crystal  symmetry  case  method  result
EuAuBi  P63/mmc  -  PBEsol+SOC  largest on-site spin moment 6.549 μB; maximum absolute local orbital moment 0.288 μB
trigonal CdHgSSe  P3m1, No. 156  biaxially strained by -2.4% in the (0001) plane  DFT-HSE06  calculated E_gap 0.69 eV